Calculated properties

Compound; Symmetry; Case; Theory; Remark; Energy of substitution [eV]
Rb2MgMnF6; Fm-3m; Au substituting for Mg, 1 in 4; vdW-DF; doubtful: it includes the strain energy of another functional's geometry; 7.92
K₂TlInO₄; P2/m; Sn at the In position, 1 in 4; DFT-HSE06; -; 0.44
P₄N₆O; Pnnm; Ge at the P position (next to 4 N), 1 in 16; DFT-HSE06; -; 3.94
cadmium diphosphide (CdP₂); Pna2₁; Sc at the Cd position, 1 in 16; DFT-r2SCAN; -; -0.66
Mo₅B₂P; Fmmm; C at the B position, 1 in 8; DFT-PBEsol; -; 1.66
VSn₃S₄Te₄; P3m1; Sb at the S position (site 4 of 4), 1 in 12; PET-OMat-S (machine-learned potential); doubtful: it includes the strain energy of another functional's geometry; 1.28
AlB3As4; R3m; Te substituting for As (site 4 of 4), 1 in 16; rMS-RPBEl; doubtful: it includes the strain energy of another functional's geometry; 1.91
L12 TiPt₃; -; Sc at the Ti position, 1 in 8; DFT-HSE06; doubtful; -1.33
VWN2; P3m1; Ti substituting for V (site 3 of 3), 1 in 12; DFT-r2SCAN; -; -1.25
Hf3ZrCo2; Pmc21; Rh substituting for Co (next to 5 Hf and 2 Zr), 1 in 8; DFT-PBEsol; -; -0.74
CoAgAl2; P-3m1; In substituting for Al, 1 in 18; DFT-PBEsol; -; 0.97
Sr₄PSe₂; Cmcm; Te at the P position, 1 in 6; DFT-r2SCAN; -; -0.56
ZnIn2Se4; I41/amd; Ag substituting for Zn, 1 in 4; DFT-HSE06; doubtful: it includes the strain energy of another functional's geometry; 1.89
CuInCrS₄; Imma; Fe at the Cu position, 1 in 4; MACE-MPA-0 (machine-learned potential); -; 0.00
CoPtPdCu; P4mm; Fe at the Cu position, 1 in 8; DFT-PBEsol; -; 0.08
WMoRuNi; Pmm2; Ti at the Mo position, 1 in 8; DFT-HSE06; -; -1.21
Sr₅Cu₃; Fmmm; Zn at the Cu position (8-fold site), 1 in 12; DFT-r2SCAN; -; -0.57
CuIn2Bi2; C2/c; Ag substituting for In, 1 in 12; MACE-MPA-0 (machine-learned potential); -; 0.14
zinc-blende ZnS; F4̄3m; Bi at the S position, 1 in 16; DFT (LDA); doubtful: it includes the strain energy of another functional's geometry; 4.30
La₃Pd₂CuAl₃; P31m; Gd at the La position, 1 in 9; DFT-r2SCAN; doubtful: it includes the strain energy of another functional's geometry; 0.02
LaYAgZn; P4mm; Zr substituting for Y, 1 in 8; PET-OMat-S (machine-learned potential); -; 0.76
NaAgCl₆; P1̄; S at the Cl position (3-fold site), 1 in 24; PET-OMat-S+D3(BJ) (machine-learned potential); -; 2.40
PdAuAgCu; P4mm; Zn at the Au position, 1 in 8; rMS-RPBEl; doubtful: it includes the strain energy of another functional's geometry; -0.30
ZrTi₇N₈; Cmmm; S at the N position (site 1 of 3), 1 in 16; DFT-PBEsol; -; 2.38
clinopyroxene MgGeO3; C2/c; Ni substituting for Mg (site 1 of 2), 1 in 8; r²SCAN+rVV10; -; 3.93
MgZn₆Te₇; R3m; Al at the Zn position (site 5 of 6), 1 in 18; MACE-MPA-0 (machine-learned potential); -; 0.49
Cu₃SbSe₄; Pmn2₁; P at the Se position (site 1 of 3), 1 in 16; DFT-HSE06; doubtful: it includes the strain energy of another functional's geometry; 1.14
Mo₃B₂; P4/mbm; Al at the Mo position (6-fold site), 1 in 18; DFT-PBEsol; -; 0.96
Pt3AuZn4; P4/mmm; Fe substituting for Pt (site 2 of 2), 1 in 12; SevenNet-0 (machine-learned potential); -; 1.26
Na₂H₄BO₄Cl; P4/nmm; Br at the Cl position, 1 in 4; DFT-PBEsol; -; 0.47
TiPtTe₄; P3̄m1; As at the Te position (next to 3 Ti), 1 in 16; rVV10; -; 0.47
layered hexagonal MgMoN₂; -; Ru at the Mg position, 1 in 8; AM05; doubtful: it includes the strain energy of another functional's geometry; 4.84